Simulation summary

| compound | symmetry | case | functional | remark | result |
|---|---|---|---|---|---|
| RuSi | Pm-3m | O atoms dispersed at random in the lattice interstices, concentration of 2.8 per 100 host sites | DFT-PBEsol | - | typical d_NN(O–O) 4.50 angstrom; typical nearest-neighbor distance from O to Ru 2.03 angstrom; typical nearest-neighbor distance from O to Si 1.77 angstrom; typical d_NN(Ru–Ru) 2.88 angstrom; typical nearest-neighbor distance from Ru to Si 2.46 angstrom; typical d_NN(Si–Si) 2.87 angstrom |
| TaC | Fm-3m | randomly distributed O_C substitutional defects, c = 5.8/100 per lattice site, or 12% relative to C sites only | DFT-PBEsol | - | typical d_NN(O–O) 2.98 angstrom; typical nearest-neighbor distance from O to C 3.05 angstrom; typical nearest-neighbor distance from O to Ta 2.19 angstrom; typical d_NN(C–C) 3.12 angstrom; typical nearest-neighbor distance from C to Ta 2.14 angstrom; typical d_NN(Ta–Ta) 3.02 angstrom |
| TiSi₂ | Fddd | O atoms dispersed at random in the lattice interstices, concentration of 2.9 per 100 host sites | DFT-PBEsol | the interstitials may not be on their most stable site | typical d_NN(O–O) 4.60 angstrom; typical nearest-neighbor distance from O to Ti 2.21 angstrom; typical nearest-neighbor distance from O to Si 1.69 angstrom; typical d_NN(Ti–Ti) 3.16 angstrom; typical nearest-neighbor distance from Ti to Si 2.54 angstrom; typical d_NN(Si–Si) 2.51 angstrom |
| NiSi | Pnma | O atoms dispersed at random in the lattice interstices, concentration of 6.2 per 100 host sites | DFT-PBEsol | a cell changed shape, which a film might not allow; not fully relaxed | typical d_NN(O–O) 3.75 angstrom; typical nearest-neighbor distance from O to Ni 2.00 angstrom; typical nearest-neighbor distance from O to Si 1.69 angstrom; typical d_NN(Ni–Ni) 2.57 angstrom; typical nearest-neighbor distance from Ni to Si 2.25 angstrom; typical d_NN(Si–Si) 2.65 angstrom |
| CoSi₂ | Fm-3m | O atoms dispersed at random in the lattice interstices, concentration of 5.8 per 100 host sites | DFT-PBEsol | not fully relaxed | typical d_NN(O–O) 3.81 angstrom; typical nearest-neighbor distance from O to Co 1.98 angstrom; typical nearest-neighbor distance from O to Si 1.68 angstrom; typical d_NN(Co–Co) 3.72 angstrom; typical nearest-neighbor distance from Co to Si 2.22 angstrom; typical d_NN(Si–Si) 2.60 angstrom |
| Al | Fm-3m | O atoms dispersed at random in the lattice interstices, concentration of 5.8 per 100 host sites | DFT-PBEsol | - | typical d_NN(O–O) 4.61 angstrom; typical nearest-neighbor distance from O to Al 1.88 angstrom; typical d_NN(Al–Al) 2.79 angstrom |
| W | Im-3m | O atoms dispersed at random in the lattice interstices, concentration of 12.0 per 100 host sites | DFT-PBEsol | not fully relaxed | typical d_NN(O–O) 2.45 angstrom; typical nearest-neighbor distance from O to W 1.97 angstrom; typical d_NN(W–W) 2.63 angstrom |
| Al₃Zr | I4/mmm | O atoms dispersed at random in the lattice interstices, Al3Zr-type structure, defect concentration 2.9 per 100 sites of the host lattice | DFT-PBEsol | - | typical d_NN(O–O) 4.51 angstrom; typical nearest-neighbor distance from O to Zr 2.18 angstrom; typical nearest-neighbor distance from O to Al 1.83 angstrom; typical d_NN(Zr–Zr) 3.97 angstrom; typical nearest-neighbor distance from Zr to Al 2.82 angstrom; typical d_NN(Al–Al) 2.83 angstrom |
| NiAl | Pm-3m | O atoms dispersed at random in the lattice interstices, concentration of 6.1 per 100 host sites | DFT-PBEsol | not fully relaxed | typical d_NN(O–O) 3.02 angstrom; typical nearest-neighbor distance from O to Al 1.80 angstrom; typical nearest-neighbor distance from O to Ni 1.94 angstrom; typical d_NN(Al–Al) 2.80 angstrom; typical nearest-neighbor distance from Al to Ni 2.40 angstrom; typical d_NN(Ni–Ni) 2.72 angstrom |
| amorphous phase of Ru₃₀Al₄₅O₂₅ | - | melt-quench model | DFT-PBEsol | its elements have begun to separate, so it may depend on the cell's size; a learned potential made the glass | O-to-closest-O separation (typ.) 2.57 angstrom; typical nearest-neighbour distance from O to Ru 3.40 angstrom; typical nearest-neighbour distance from O to Al 1.78 angstrom; Ru-to-closest-Ru separation (typ.) 2.54 angstrom; typical nearest-neighbour distance from Ru to Al 2.47 angstrom; Al-to-closest-Al separation (typ.) 2.74 angstrom |
| IrAl | Pm-3m | O atoms dispersed at random in the lattice interstices, concentration of 2.8 per 100 host sites | DFT-PBEsol | - | typical d_NN(O–O) 4.72 angstrom; typical nearest-neighbor distance from O to Al 1.81 angstrom; typical nearest-neighbor distance from O to Ir 2.04 angstrom; typical d_NN(Al–Al) 2.94 angstrom; typical nearest-neighbor distance from Al to Ir 2.53 angstrom; typical d_NN(Ir–Ir) 2.96 angstrom |
| Ru₂Al₃ | I4/mmm | O atoms dispersed at random in the lattice interstices, concentration of 6.0 per 100 host sites | DFT-PBEsol | a cell changed shape, which a film might not allow | typical d_NN(O–O) 2.80 angstrom; typical nearest-neighbor distance from O to Ru 2.13 angstrom; typical nearest-neighbor distance from O to Al 1.78 angstrom; typical d_NN(Ru–Ru) 2.99 angstrom; typical nearest-neighbor distance from Ru to Al 2.47 angstrom; typical d_NN(Al–Al) 2.77 angstrom |
| Rh | Fm-3m | O atoms dispersed at random in the lattice interstices, concentration of 5.8 per 100 host sites | DFT-PBEsol | - | typical d_NN(O–O) 3.92 angstrom; typical nearest-neighbor distance from O to Rh 1.91 angstrom; typical d_NN(Rh–Rh) 2.56 angstrom |